Crystal	Symmetry	Method	Shear sound speed (polycrystalline) [km s⁻¹]	Debye temperature from elastic wave velocities [K]
Zr6In4AlGa	I4/mmm	HSE06	2.868	344.7
K2IBr3	C2/m	MACE-MPA-0 (machine-learned potential)	0.810	76.52
Ba2Y4Se3S3	C2/m	SevenNet-l3i5 (machine-learned potential)	2.392	268.4
Cs4ZnCd3As4	I-42m	PBEsol	1.570	166.7
Hf3Ir3Co3Al2In	Imm2	SevenNet-0 (machine-learned potential)	1.324	180.1
Ba3Sr5Ca2Zn2	Imm2	r²SCAN	1.631	149.7
FrAgSnCl2F4	C2	HISS	1.178	132.4
Ta2W6NbMo	Amm2	r²SCAN	2.650	347.5